Simulation summary

| Crystal | Space group | Method | Average volume per atom [Å^3/atom] |
|---|---|---|---|
| BaCu3Ga4 | P4/mmm | PET-OMat-S (machine-learned potential) | 19.3 |